Calculated properties

When trigonal Bi4As2Se3 (P-3m1, No. 164) (-0.75% uniaxial strain along [1-100]) is calculated with HSE06+D3, the theoretical band gap is 0.75 eV. When hexagonal WC (P63/mmc, No. 194) is calculated with rSCAN, the ΔEf is -0.03 eV atom⁻¹. In the lab, WC (hexagonal, P-6m2) shows a formation enthalpy of -38.1 kJ/mol (298 K, error above 10%).